{"formula": "BeFeMnO4", "sg": "Pnma", "xc": "r2SCAN+U", "formation energy [eV/atom]": -2.2}